Computed values

compound, method, result
CH2CHCHC adsorbed on Mo(110), rev-vdW-DF2, "shortest interfacial C–Mo bond, adsorbate C to surface Mo 2.02 Å; shortest interfacial H–Mo bond, adsorbate H to surface Mo 2.05 Å; longest C-C bond length in the adsorbate 1.51 Å; maximum C–H bond distance in the adsorbate 1.15 Å"
cyclo[CH2CH2CH2CH2CH] adsorbed on Mo/N-terminated β-Mo2N(001), rev-vdW-DF2, "shortest interfacial C–Mo bond, adsorbate C to surface Mo 2.24 Å; shortest interfacial H–Mo bond, adsorbate H to surface Mo 2.06 Å; longest C-C bond length in the adsorbate 1.55 Å; C-H bond length of the adsorbed species 1.14 Å"